cubic gallium arsenide, +3% shear strain between [110] and [001]
functional: PBEsol
lowest q = 0 optical phonon frequency ν<sub>opt</sub> (minus sign if imaginary): 258.9 cm-1

Mg4 Sb1 Tl1 [R-3m, No. 166]
functional: PET-OMAD-S (machine-learned potential)
lowest q = 0 optical phonon frequency ν<sub>opt</sub> (minus sign if imaginary): 58.43 cm-1

O1 Te1 V1 [Pmn2<sub>1</sub>, No. 31]
functional: PET-OMat-S (machine-learned potential)
remark: doubtful: it relaxed to a cell whose proportions differ from the given one's by over 8%
lowest q = 0 optical phonon frequency ν<sub>opt</sub> (minus sign if imaginary): 47.23 cm-1

strontium stannate [Imma, No. 74], -3% biaxial strain in the (001) plane
functional: PBEsol
lowest q = 0 optical phonon frequency ν<sub>opt</sub> (minus sign if imaginary): 98.96 cm-1
mean clamped-ion dielectric constant: 4.329
n<sub>∞</sub> (orientational average): 2.081

Au1 Er1 Ga1 Sc1 [F-43m, No. 216]
functional: PET-OMat-S (machine-learned potential)
lowest q = 0 optical phonon frequency ν<sub>opt</sub> (minus sign if imaginary): 36.35 cm-1

Ag1 Cu6 Pt1 [P-6m2, No. 187]
functional: MACE-MPA-0 (machine-learned potential)
lowest q = 0 optical phonon frequency ν<sub>opt</sub> (minus sign if imaginary): 68.82 cm-1

MoSSe, sheet, -1% biaxial strain in its plane
functional: GFN1-xTB (tight binding)
lowest q = 0 optical phonon frequency ν<sub>opt</sub> (minus sign if imaginary): 104.2 cm-1

ordered SnS<sub>0.4</sub>Te<sub>0.6</sub> [I4/mmm, No. 139]
functional: PET-MAD-S 1.6 (machine-learned potential)
lowest q = 0 optical phonon frequency ν<sub>opt</sub> (minus sign if imaginary): -120.3 cm-1

I7 Se1 Ta3 [P6<sub>3</sub>mc, No. 186]
functional: PET-MAD-S 1.6+D3(BJ) (machine-learned potential)
lowest q = 0 optical phonon frequency ν<sub>opt</sub> (minus sign if imaginary): 16.30 cm-1

ordered InTe<sub>0.5</sub>Se<sub>0.5</sub>, 2D slab, +0.75% biaxial strain in its plane
functional: r²SCAN+SOC
lowest q = 0 optical phonon frequency ν<sub>opt</sub> (minus sign if imaginary): 35.37 cm-1

CdCl2-type nickel chloride, -1.5% biaxial strain in the (0001) plane
functional: MACE-MPA-0+D3(BJ) (machine-learned potential)
lowest q = 0 optical phonon frequency ν<sub>opt</sub> (minus sign if imaginary): 156.0 cm-1

Be1 S2 Zn1 [P3m1, No. 156], +3% biaxial strain in the (0001) plane, other dimensions held
functional: PBE
lowest q = 0 optical phonon frequency ν<sub>opt</sub> (minus sign if imaginary): 113.7 cm-1
mean clamped-ion dielectric constant: 5.478

PdMg2 [Fm-3m]
functional: rev-vdW-DF2
lowest q = 0 optical phonon frequency ν<sub>opt</sub> (minus sign if imaginary): 192.8 cm-1

AlBNSb [P-6m2], on the lattice of AlBNAs
functional: r²SCAN+D3(BJ)+SOC
lowest q = 0 optical phonon frequency ν<sub>opt</sub> (minus sign if imaginary): -367.6 cm-1

Ni1 Si1 Ta1 [F-43m, No. 216]
functional: r2SCAN
lowest q = 0 optical phonon frequency ν<sub>opt</sub> (minus sign if imaginary): 237.5 cm-1

Cd1 I1 Mg1 P1 [P3m1, No. 156], +1% biaxial strain in the (0001) plane, other dimensions held
functional: LDA
lowest q = 0 optical phonon frequency ν<sub>opt</sub> (minus sign if imaginary): 31.75 cm-1